Q: What does PBE0-D3(BJ)/SMD//B3LYP-D4 give for the aqueous reaction CH3C(O)OOH + SiH2(OH)(GeH3) → CH3COOH + SiH2(OH)(OGeH3) (undissociated molecules at 1 mol/L in pure water, no explicit solvent) (remark: checked against only a few measurements)?
A: The Gibbs energy of reaction at 25 °C is -440.8 kJ/mol.

Task: estimate the ωB97M-V/SMD//B3LYP-D4 result for the aqueous reaction H2O + Ge(OH)3(NH2) → NH3 + Ge(OH)4 (undissociated molecules at 1 mol/L in pure water, no explicit solvent) (remark: checked against only a few measurements).
Answer: Gibbs energy of reaction at 25 °C -22.3 kJ/mol and electronic energy of reaction -13.4 kJ/mol

Q: What does ωB97M-V/SMD//B3LYP-D4 give for the aqueous reaction HF + SiHCl(SiH3)2 → HCl + SiHF(SiH3)2 (undissociated molecules at 1 mol/L in pure water, no explicit solvent) (remark: checked against only a few measurements; the continuum hydrates HF too weakly)?
A: The Gibbs energy of reaction at 25 °C is -15.4 kJ/mol and the electronic energy of reaction is -9.7 kJ/mol.

Q: What does DLPNO-CCSD(T)/CBS//B3LYP-D4 plus ωB97M-V/SMD solvation give for the reaction Si(NH<sub>2</sub>)<sub>4</sub> + H<sub>2</sub>SO<sub>4</sub> → NH<sub>3</sub> + Si(NH<sub>2</sub>)<sub>3</sub>(OS(O)<sub>2</sub>(OH)) in water (1 M undissociated species in pure water, implicit solvent only) (remark: checked against only a few measurements)?
A: The Gibbs energy of reaction at 25 °C is -128.8 kJ/mol.